Computed values

Formula & Symmetry & Case & Functional & Remark & Result \\
\hline
Fe4CdSr3O12 & No. 139 & - & DFT-r2SCAN & - & bulk modulus 167 GPa \\
Al3O5H & No. 9 & - & DFT-r2SCAN & - & bulk modulus 226 GPa \\
MnAg2Se3S & No. 4 & - & r2SCAN+rVV10 & - & net moment 0.00 μB/atom \\
MnMo2Y & No. 11 & - & DFT-r2SCAN & - & energy of formation 0.07 eV/atom \\
WTl2O6 (20-21) surface & No. 150 & - & DFT-r2SCAN & - & surface energy 0.80 J/m2 \\
Ag3F8 & P21/c & - & DFT-HSE06 & - & calculated least direct gap 2.42 eV \\
CdMgO2 & No. 141 & - & DFT-r2SCAN & - & volume 11.4 Å³/atom \\
CrFe3B3 & Pnma & u: 6.6, j: 0.76, double counting: fixed, bands: pbesol, kelvin: 600 & PBEsol+DMFT at 600 K with U = 6.6 eV, J = 0.76 eV and a fixed double counting & - & magnetic ions' share of the states at the poorer edge of the gap by DMFT, taken as 0 if there is no gap or a wide band sets it 0.00 % \\
Hf3WN6 & R3 & - & DFT-r2SCAN & - & volume 12.2 Å³/atom \\
BiSnCl5 & C2 & - & r2SCAN+rVV10 & - & energy of formation -1.22 eV/atom \\
SnAg2Te3 & No. 70 & - & r2SCAN+rVV10 & - & energy of formation -0.13 eV/atom \\
Zn5Hg3Rh2Y2 & No. 6 & - & DFT-r2SCAN & - & energy of formation -0.44 eV/atom \\
VSc2CoN4 & No. 14 & - & r2SCAN+rVV10 & - & density 5.47 g/cm³; energy above competing phases 82 meV/atom; cohesive energy 6.10 eV/atom; states at Fermi level 0.02 per eV per atom \\
PbCs2O3 & No. 63 & - & r2SCAN+rVV10 & - & energy of formation -1.43 eV/atom \\
HoMnPS & P3m1 & - & r2SCAN+rVV10 & - & energy of formation -1.51 eV/atom \\
VNb4N5 (10-10) surface & No. 194 & - & DFT-r2SCAN & - & surface energy 2.67 J/m2 \\
Ga2Mg3O4 & No. 166 & spin-unpolarized & DFT-r2SCAN & - & energy of formation -2.30 eV/atom \\
InFeMg3N4 & No. 1 & - & DFT-r2SCAN & - & volume 12.8 Å³/atom \\
TiGd3O6 & No. 119 & - & r2SCAN+U & the magnetic order is undecided & net moment 0.00 μB/atom \\
RuAgCa3O6 & No. 167 & - & DFT-HSE06 & - & calculated band gap 2.29 eV \\
AlCaO2 & No. 1 & - & DFT-r2SCAN & - & volume 12.8 Å³/atom \\
ZnNi2Co & No. 139 & - & DFT-r2SCAN & - & density 8.95 g/cm³; energy above competing phases 79 meV/atom; cohesive energy 3.93 eV/atom; states at Fermi level 0.98 per eV per atom \\
MnPdPt & I4/mmm & (116) surface & DFT-r2SCAN & - & surface energy 1.61 J/m2 \\
AlFe2O4 spinel & - & - & a test of r2SCAN+U's magnetic order (no splitting calculated) & not an altermagnet & mean altermagnetic splitting in HSE06 0.000 eV \\